Simulation summary

A neutral missing N atom (v_N) in K2NiPbN6O12 (Fm-3) (44-atom cell, chemical potentials of the pure elements) was studied in r2SCAN, where its defect formation enthalpy ΔH_f equals 1.26 eV. Within HISS, Sc4SiPS2(100) surface (I-4m2) (7.9 Å thin film) (remark: doubtful: it includes the strain energy of another functional's geometry) is found to have an E_surf of 0.80 J/m². Within r2SCAN, neutral Ga on the Sb site (Ga_Sb) (site 3 of 4) in InGa6P3Sb4 (Cm) (42-atom cell, chemical potentials of the pure elements) (remark: doubtful) is found to have a defect formation enthalpy ΔH_f of 1.10 eV. Within LDA, a sheet of TaPtS2Se2 (Cm) (1L) (remark: doubtful) is found to have a workfunction of 4.96 eV.